According to HSE06@PBE, CaMg2Bi2 [No. 164] (-1.5% uniaxial strain along [0001]) has a calculated lowest direct band-gap energy E_dir of 1.081 eV. According to SCAN, SiO2 [No. 136] (on the lattice of GeO2) has a calculated lowest direct band-gap energy E_dir of 3.336 eV. At the PBE0 level, SnHfO4 [No. 65] shows a calculated lowest direct band-gap energy E_dir of 4.784 eV. According to r²SCAN+rVV10, NaLaBiI [No. 123] has a calculated lowest direct band-gap energy E_dir of 0.210 eV.